With SCAN, we obtain for the (100) surface of Ge2Si5C [I-4] (5.3 Å film) an ionization energy of 5.1 eV.
Calculations on the (110) CdTe2Zn surface [I-42d, no. 122] (4.5 Å thin film) with PBE+D3(BJ) yield an electron affinity of 3.1 eV.
Calculations on the (001) CdNa4S4Zn surface [I222, no. 23] (10.9 Å thin film) with PBEsol yield a surface energy of 0.3 J/m2.
With LDA, we obtain for Bi3Br4O4Sb [I4mm, no. 107] a volume of 20 Å³/atom.
With r2SCAN+rVV10, we obtain for the (11-20) FeNi surface [P-6m2, no. 187] (8.6 Å thin film) a density of states within about 0.2 eV of the Fermi level of 0.614 states/eV per atom, a spin polarisation near the Fermi level of -66.77 % and a largest spin moment on one atom of 3.147 μB.
With MACE-MPA-0 (machine-learned potential), we obtain for a neutral native O interstitial in MgO5Zn4 [I-4, no. 82] (vs. pure elements, 30 atoms/cell) a formation energy of 1.5 eV.
Calculations on the (010) N2OTi2 surface [Cmc21, no. 36] (6.0 Å thin film) with WC yield an electron affinity of 2.3 eV.
With PBEsol, we obtain for the (0001) AlGaO3 surface [R-3, no. 148] (17.7 Å thin film) an electron affinity of 2.9 eV.
Calculations on the neutral Si vacancy (site 2 of 2) in PdPtSi2 [Pmn21, no. 31] (vs. pure elements, 32 atoms/cell) with LDA yield a formation energy of 0.9 eV.
Calculations on Ti2WMoAl12 [I4/mmm] with PBE yield a density of states within about 0.4 eV of the Fermi level of 0.341 states/eV per atom.
With PW91, we obtain for the (101) manganese disilicide surface [I4/mcm, no. 140] (3.6 Å thin film) (remark: doubtful: it includes the strain energy of another functional's geometry) a surface energy of 1.6 J/m2.
With GFN1-xTB (tight binding), we obtain for Al3GaIn2P6 [Cm, no. 8] a shear modulus (Hill average) of 32.81 GPa, a Young's modulus (Hill average) of 85.07 GPa, a highest zone-centre vibration of the computed cell of 376.1 cm⁻¹, an energy of mixing from GaAlP2 and InAlP2 in the R3m structure of -36.35 meV/atom, a Poisson's ratio (Hill average) of 0.297 and a Vickers hardness (empirical estimate) of 4.954 GPa.
Calculations on AlGa3N4 [Pm-3m] with PET-OMat-S (machine-learned potential) yield an energy of mixing from AlN and GaN in the Fm-3m structure of 27.77 meV/atom.
With HSE06@PBE, we obtain for wurtzite aluminum nitride [P63mc, no. 186] a calculated smallest direct gap of 5.619 eV. When it is measured, the band gap is 6.2 eV (adamantine, 300 K).
Calculations on Mg substituting for In (next to 1 Au, 5 In, 3 Ni and 2 Pd) in AuIn5Ni2Pd2 [Pm, no. 6] (x_Mg = 10%) with PBEsol yield a lattice constant a of 5.387 Å, a lattice constant b of 4.359 Å, a lattice constant c of 7.708 Å, a mean distance from the doped site to its 11 nearest neighbours of 2.889 Å and a change in volume per atom of -0.601 %.
With SevenNet-0 (machine-learned potential), we obtain for CdGeO6SnZn [R3, no. 146] a shear modulus (Hill average) of 38.33 GPa, a Young's modulus (Hill average) of 100.5 GPa, an elastic constant C11 of 244.7 GPa, an elastic constant C12 of 117.3 GPa, an elastic constant C13 of 49.56 GPa and an elastic constant C33 of 70.49 GPa.